Simulation summary

* ordered IrNiGe0.5Si0.5 [P3m1]: WC calculated band gap 0.00 eV
* SiC (silicon carbide) [R-3m]: rev-vdW-DF2 density of states within about 0.2 eV of the Fermi level 0.272 states/eV per atom
* CrTiHfN3 [P3m1], (0001) plane strained biaxially by +2%, remaining dimensions unchanged: DFT-PBE (remark: doubtful) energy relative to the unstrained cell 14.77 meV/atom
* Mg6ZnSe7 [R-3m]: DFT-PBEsol volume 20.0 Å³ per atom
* Au (gold): DFT-PBEsol density of states within about 0.2 eV of the Fermi level 0.284 states/eV per atom, mean Fermi velocity 13.36 10⁵ m/s, melting point 1107 K [experiment: melting point = 1064 °C (polycrystal, interconnect wire)]
* Sc2GaN3 [P3m1], P3m1 configuration, 17% heteroatomic pairs: HSE03 calculated smallest direct gap 3.399 eV
* Ga2AlBAs4 [Pm], uniaxially strained by +0.75% along [100]: MS2 hole mass (harmonic mean over directions) 0.171 m_e
* alpha-tantalum hemicarbide [P-3m1], biaxially strained by +1% in the (0001) plane: DFT-PBEsol density of states within about 0.2 eV of the Fermi level 0.243 states/eV per atom, energy relative to the unstrained cell 4.450 meV/atom, mean in-plane stress, positive in tension 5.587 GPa